formula & case & theory & remark & net Bader charge of the xenon atom [e] & maximum displacement d$_{max}$ of any glass atom [Å] & deformation energy of the glass [eV] \\
\hline
a-TiSi$_2$O$_6$ & one Xe atom, energetically preferred site in one glass model, centered 3.02 Å from the nearest atom of the unperturbed network, closest approach Xe–O at 3.22 Å, guest at rest & r2SCAN+rVV10 & a learned potential made the glass & 0.05 & 0.20 & 0.06 \\